HfSiC₂ (Pmc2₁, no. 26), (001) plane strained biaxially by -3.6%, remaining dimensions unchanged
functional: B3LYP
calculated band gap: 1.2 eV

MgMo2Si2 (P4/mbm)
functional: SOGGA
volume: 14 Å³/atom

YHfIrZn (F4̄3m, no. 216)
functional: MACE-MPA-0 (machine-learned potential)
shear modulus (Hill average): 20.71 GPa
Young's modulus (Hill average): 58.71 GPa
elastic constant C11: 155.8 GPa
elastic constant C12: 99.74 GPa
elastic constant C44: 16.88 GPa
Poisson's ratio (Hill average): 0.417

Cs8AsPI2 (C2/m)
functional: PET-OMat-S (machine-learned potential)
energy of formation: -0.7 eV/atom

La₄Lu₂O₉ (P3̄m1, no. 164)
functional: DFT-LDA
calculated band gap: 3.8 eV

Rb₂AuAgSe₂ (C2/m, no. 12)
functional: BEEF-vdW
hole mass (harmonic mean over directions): 1.289 m_e
shear modulus (Hill average): 5.50 GPa
Young's modulus (Hill average): 14.53 GPa
Poisson's ratio (Hill average): 0.322
longitudinal speed of sound in a polycrystal: 2.153 km/s

LiCuGa₂Se₂S₂ (C2, no. 5), -1.2% (010) biaxial strain
functional: PET-OMat-S+D3(BJ) (machine-learned potential)
volume: 20 Å³/atom

Zr₃S₂Se₄ (P3m1, no. 156)
functional: rVV10
hole mass (harmonic mean over directions): 0.271 m_e
shear modulus (Hill average): 22.78 GPa
Young's modulus (Hill average): 56.59 GPa
elastic constant C11: 113.4 GPa
elastic constant C12: 25.37 GPa